Calculated properties

Q: What does OFR2 give for monoclinic MnS₆F₂ (C2/m) (-3.6% biaxial strain in the (010) plane, other dimensions held)?
A: The maximum local spin moment is 4.465 Bohr magnetons.

Task: estimate the rVV10 result for triclinic C₁₄H₁₆P₂S₆ (P1̄) (at 4 GPa) (remark: doubtful: the cell isn't fully relaxed).
Answer: calculated band-gap energy 0.24 eV

Task: estimate the DFT-LDA result for trigonal GaNiKF₆ (P312) (spins parallel).
Answer: volume per atom 13.9 Å^3/atom

Q: What does DFT (PBEsol) give for monoclinic ordered Ti₅Ta₀.₅Nb₀.₅ (C2/m) (+1.2% biaxial strain in the (001) plane)?
A: The volume per atom is 16.9 Å^3/atom.

Q: What does PET-OMat-S+D3(BJ) (machine-learned potential) give for monoclinic PbGe₃O₈ (C2/m) (+0.8% uniaxial strain along [010])?
A: The energy relative to the unstrained structure is 0.595 meV per atom and the uniaxial normal stress (compression negative) is 2.279 GPa.

Task: estimate the optPBE-vdW result for 2H-niobium disulfide (P6₃/mmc) (started as trigonal prismatic (2H)).
Answer: volume per atom 20.4 Å^3/atom

Q: What does DFT-LDA give for Pt2FeNi2Si2 (C2/m) (spins 120° spiral)?
A: The calculated band-gap energy is 0.00 eV.

Task: estimate the DFT (PBEsol) result for FeSc2Si2 (P4/mbm).
Answer: volume per atom 15.7 Å^3/atom

Task: estimate the PET-MAD-S 1.6 (machine-learned potential) result for orthorhombic InBi₃S₆ (Cmc2₁) (remark: without LO-TO splitting).
Answer: highest phonon wavenumber at q = 0 (without LO–TO splitting) 329 1/cm

Q: What does SG4 give for rhombohedral Al₂Ga₂N₃P (R3m) (-1% biaxial strain in the (0001) plane)?
A: The calculated band-gap energy is 0.00 eV.

Task: estimate the r2SCAN meta-GGA result for orthorhombic LiNiY (Pmma).
Answer: formation energy per atom -0.17 eV atom⁻¹

Q: What does SevenNet-0 (machine-learned potential) give for MgSc2GeO6 (P-6m2)?
A: The minimum optical phonon frequency ω_min at the Γ point (imaginary modes negative) is -127.4 1/cm.